Calculated properties

Crystal, Symmetry, System, Theory, Remark, Result
gaseous TiCl4(NCMe), -, name: (acetonitrile)tetrachlorotitanium, binary-encounter-Bethe (BEB) theory on G0W0 levels//ωB97X-D3(BJ), not checked against measurements, total electron-impact ionization cross section at 100 eV 23.3 Å²; total electron-impact ionization cross section at 200 eV 18.2 Å²; total electron-impact ionization cross section at 500 eV 10.6 Å²; total electron-impact ionization cross section at 1000 eV 6.37 Å²
elementary step (CH₃)₂NNH₂* → CH₃N(CH₂)NH₂* + H* over Mo(110) in the presence of 1.7 adsorbed PhEt molecules per nm², -, "1.75 nm² cell, PhEt: ethylbenzene", harmonic transition-state theory on RPBE//rev-vdW-DF2, "the search may have missed a lower arrangement of the layer; any barrier to entering the layer is left out; may be too fast, as any rise to the separated fragments isn't counted", "log10 of the reaction probability per collision from the gas (300 °C, if the layer doesn't block it) -9.7"
Ga_Ti substitutional defect in amorphous TiB₂, -, site average, PBEsol on r2SCAN geometries, not checked against measurements; a learned potential made the glass; some hops end in hardly any well; sites were chosen for an easy hop of the host's atom, barrier to hop into a neighbouring Ti vacancy 0.75 eV
Ni(iPr-amd)2 adsorbed on Al/Ni-terminated NiAl(110) precovered with 21.9 Ni per nm², -, "1.64 nm² cell, iPr-amd: N,N'-diisopropylacetamidinate", rev-vdW-DF2, this method missed its lab check on clean surfaces; it binds differently on the clean surface, change in adsorption energy from the clean surface (positive if weaker) -2.50 eV
a (110) superlattice of rock-salt MgO and ZnO, -, "3 and 1 cation planes in turn, stress-free, space group Pmmm", r2SCAN+rVV10, not checked against measurements, share of O in the valence band edge 0.70; share of Zn in the valence band edge 0.29; share of O in the conduction band edge 0.44; share of Zn in the conduction band edge 0.37; share of Mg in the conduction band edge 0.19
the gas-phase protolysis Ta(OH)Br4 + H2O → Ta(OH)2Br3 + HBr, -, -, r2SCAN-D4//ωB97X-D3(BJ), the same calculation in ωB97M-V missed its lab check on activation energies, "activation enthalpy at 298 K (from separated reactants, singlet path) -8.4 kJ/mol"
solid Fe(tmeda)(hfac)2, -, "C2/c phase, molecular solid, 2 formula units in each primitive cell", r2SCAN+rVV10//rev-vdW-DF2, the same calculation in rev-vdW-DF2 missed its lab check on differences between like compounds; melting and decomposition are ignored; a very soft mode may overstate the entropy and pressure, log10 of the vapor pressure in Pa (25 °C) -5.7; log10 of the vapor pressure in Pa (50 °C) -3.8; log10 of the vapor pressure in Pa (100 °C) -0.8; log10 of the vapor pressure in Pa (150 °C) 1.5; sublimation temperature at a vapor pressure of 1 Torr 439 K
MoO₂Cl₂* → MoO₂Cl* + Cl* over Si-terminated Mo₃Si(110) in the presence of 7.4 CH₃ per nm², -, 1.35 nm² of surface per periodic cell, RPBE//rev-vdW-DF2, "the layer has a lower arrangement that the search missed; the saddle has no imaginary mode on a rigid slab; the surface itself rearranges; the layer rearranges into a higher form than its reference, and a lower one may exist", "energy of the transition state relative to the gas-phase reactant 2.47 eV; energy of the transition state less that on the clean surface, both relative to the gas 3.45 eV"
Pt(CH₂)(CH₃)(CO)₂ + OH abstraction channel of the gas-phase O + Pt(CH₃)₂(CO)₂ reaction, -, -, r2SCAN-D4//ωB97X-D3(BJ), the same calculation in ωB97M-V missed its lab check on activation energies, "activation enthalpy at 298 K (from separated reactants, triplet path) -31.3 kJ/mol"
reaction SiH3N(CH3)2* → N(CH3)2* + SiH3* on Ni-terminated δ-Ni2Si(100) (axes b < a < c) precovered with 22.9 Ni per nm², -, 1.05 nm² of surface per periodic cell, rev-vdW-DF2, this method missed its lab check on clean surfaces' barriers, "energy of the transition state relative to the gas-phase reactant -0.87 eV; energy of the transition state less that on the clean surface, both relative to the gas 0.50 eV"
diamond-cubic Ge, Fd-3m, "vacancy of Ge next to a vacancy of Ge, net spin 2 μB at charge -2 and 1 μB at charge -3", HSE06, the spin is unsure; a lower electronic state was found; less sure for a partly filled level; such values missed their lab check, emission width at 0 K (electron capture at charge -2) 0.05 eV; emission width at 0 K (hole capture at charge -3) 0.05 eV
a-Zn₂SiO₄, -, "reaction Zn-O + H2 → Zn-H + H-O of one molecule with one Zn-O bond, one site picked for a low TS, d(Zn–O) = 3.4 Å, CN(attacked Zn) = 3 O, CN(leaving O) = 1 Si + 1 Zn, angles to the bond at O = 107°, 120°", transition-state theory on r2SCAN+rVV10, not checked against measurements; a learned potential made the glass; other bonds change too; the search is unsure in glasses with a metal; reducing the cations instead may be far more favourable; the attacked bond doesn't fully break; counted from a lower form of the glass; no tunnelling or back reaction, "log10 of the rate per bond in s⁻¹ (in equilibrium with the gas at 1 bar, 400 °C) 6.1; log10 of the rate per bond in s⁻¹ (in equilibrium with the gas at 1 bar, 900 °C) 6.3"
chlorine diffusion along the Σ5 (210)[001] symmetric tilt grain boundary in fcc copper, -, -, RPBE, the same calculation in r2SCAN missed its lab check, activation energy including any defect formation (along [001]) 0.87 eV; activation energy including any defect formation (along [1-20]) 1.16 eV
gaseous Ta(tBu)F4, -, name: (tert-butyl)tetrafluorotantalum, binary-encounter-Bethe (BEB) theory on G0W0 levels//ωB97X-D3(BJ), not checked against measurements, "electron-impact ionization rate coefficient (Maxwellian electrons, kT = 2 eV) 1.8e-16 m³/s; electron-impact ionization rate coefficient (Maxwellian electrons, kT = 3 eV) 2e-15 m³/s; electron-impact ionization rate coefficient (Maxwellian electrons, kT = 5 eV) 1.7e-14 m³/s; electron-impact ionization rate coefficient (Maxwellian electrons, kT = 10 eV) 1.1e-13 m³/s"
the reactant complex of the gas-phase protolysis ZrF4 + (CH3)3CNH2 → Zr((CH3)3CNH)F3 + HF, -, singlet, ωB97X-D3(BJ), -, H-F distance (bond that the reaction forms) 2.54 Å; H-F Mayer bond order (bond that the reaction forms) 0.00
ordered Hf₀.₅Zr₀.₅O₂, "Pc, no. 7", "platinum dopant on a hafnium site, polar orthorhombic phase, alternating Hf/Zr (001) layers, charge state +1, S = 1/2, approximately C1 symmetry", DD-PBE0 on HSE06 geometries, -, net spin on all the Hf atoms 0.00 electrons; net spin on all the O atoms 0.71 electrons; net spin on all the Pt atoms 0.29 electrons; net spin on all the Zr atoms 0.00 electrons
rocksalt magnesium oxide, -, "sulfur dopant on an oxygen site, charge +1, spin 1/2, about D2h symmetry", DD-PBE0 on HSE06 geometries, -, net spin on all the Mg atoms 0.03 electrons; net spin on all the O atoms 0.44 electrons; net spin on all the S atoms 0.53 electrons
α-cristobalite SiO2(101) with 2.4 OSiMe3 and 2.4 OH per nm², -, "F atom (in F3S; bonded to S; F-S 1.59 Å) of reacted SF4 (split into CH3F3S (with CH3 from the slab, with no bond to the surface) and F (on Si)), coverage 0.61 per nm²", HSE06 ΔSCF on r2SCAN+rVV10 geometries, not checked against measurements; one of several forms of this termination; other products may be lower, "core-level F 1s binding-energy shift (relative to F bonded to S in gaseous SF4, a mean over 4 such atoms) -1.53 eV"
non-polar orthorhombic (Pbcn) HfO2 with Ce on 12.5% of the cation sites, -, "clamped to the polar phase's (111) plane at +2% biaxial strain, in its own lowest orientation, one quasi-random Hf28Ce4O64 cell", r2SCAN, not checked against measurements, energy relative to the polar Pca21 film 10.9 meV per formula unit
MgAl2O4 spinel, Fd-3m, W on Al's site, HSE06, "spin-orbit coupling matters here, and is left out; less sure for a partly filled d or f shell; the host's gap may be too narrow", transition level above valence band (+3/+2) 1.93 eV; transition level below conduction band (+3/+2) 5.25 eV; transition level above valence band (+2/+1) 2.91 eV; transition level below conduction band (+2/+1) 4.27 eV; transition level above valence band (+1/0) 4.04 eV; transition level below conduction band (+1/0) 3.14 eV
single O atom inserted into amorphous Ti₄₇N₃₃O₂₀, -, "one structural model, bottleneck (highest saddle) of the easiest percolating pathway, distances to Ti: 1.79, 2.11, 2.13 Å", r2SCAN, "a learned potential made the glass; no mode is imaginary here, as the unstable one also moves the host", vibrational frequency of O in the fixed host (lowest of three modes) 110 cm⁻¹; vibrational frequency of O in the fixed host (middle of three modes) 357 cm⁻¹; vibrational frequency of O in the fixed host (highest of three modes) 683 cm⁻¹
ordered Mg₀.₂₅Zn₀.₇₅Se, "P-43m, no. 215", "boron dopant on a zinc site, alloy with an ordered atomic arrangement", r2SCAN, -, Bader charge of the B atom (defect charge +1) 0.80 e; Bader charge of the B atom (defect charge -1) 0.38 e
the gas-phase dissociative ionization e⁻ + La(NH2)(OEt)2 → La(NH2)(OEt) + OEt⁺ (rearranged) + 2 e⁻, -, -, ωB97M-V//ωB97X-D3(BJ), not checked against measurements, thermochemical threshold energy at 0 K 10.99 eV
clean monoclinic HfO₂(-111), -, "ordered monolayer of the carboxylic acid C12H25NO2 (R-COOH → RCOO* + H*, R = 11-aminoundecyl, H* on a surface anion), 2.29 molecules/nm², 1 per cell", optB88-vdW on rev-vdW-DF2 geometries, not checked against measurements, "reaction energy per molecule (from the uncoated surface and the gas, negative if favourable) -3.85 eV"